Formula & Space group & System & Method & Surface energy [J m-2] \\
\hline
HoB12 & Fm-3m & (001) surface, 3.7 Å film & SevenNet-l3i5 (machine-learned potential) & 3.1 \\